Computed values

formula; space group; system; functional; remark; surface energy [J/m2]
Zr3NO; R-3; (0001) surface, 5.2 Å film; HSE06; doubtful: it includes the strain energy of another functional's geometry; 1.69
(1 0 0) KLiCu₂Cl₄ surface; I222; film 12.7 angstroms in thickness; SevenNet-l3i5+D3(BJ) (machine-learned potential); -; 0.49
Pd5Cu2Sb; I4/mmm; (100) surface, 6.1 Å film; SevenNet-0 (machine-learned potential); -; 1.19
(1 0 1) Ti₂Co₂In surface; P4/mbm; film 10.7 angstroms in thickness; SevenNet-0 (machine-learned potential); -; 1.50
(0 1 0) Au₄Ag₃ surface; Immm; film 10.2 angstroms in thickness; EAM (force field); -; 1.02
(0 1 0) Cs₂GeSeTe surface; P2₁/m; film 8.8 angstroms in thickness; PBEsol; -; 0.17
(112̄0) AgInSe₂ surface; R3̄m; film 3.9 angstroms in thickness; PET-OMat-S (machine-learned potential); -; 0.05
DyAl3; Pm-3m; (111) surface, 7.3 Å film; SevenNet-l3i5 (machine-learned potential); -; 1.00
Zr3TaSi2; Fmm2; (110) surface, 6.8 Å film; PET-MAD-S 1.6 (machine-learned potential); -; 2.28
(0 1 0) LiTlZnSe₂ surface; C2/m; film 8.3 angstroms in thickness; LDA; doubtful: it includes the strain energy of another functional's geometry; 0.47
(1 0 1) KGaPo₂ surface; I4/mcm; film 8.2 angstroms in thickness; r2SCAN; -; 0.27
CoCu5Sn6; R-3; (11-20) surface, 10.6 Å film; HSE06; doubtful: it includes the strain energy of another functional's geometry; 1.00